Computed values

With PBEsol, we obtain for RuCo2IrSi4 [Pm] an average nearest-neighbor distance at the 6-coordinate Ru site of 2.413 angstrom.
With PBE, we obtain for RuPt2Te6 [C2/m] an average nearest-neighbor distance at the 6-coordinate Ru site of 2.661 angstrom.
Calculations on HfNbRu2O8 [C2/m] with PBE yield an average nearest-neighbor distance at the 6-coordinate Ru site of 2.020 angstrom.
Calculations on RuNa2O3 [C2/m] with PBEsol yield an average nearest-neighbor distance at the 6-coordinate Ru site of 2.023 angstrom.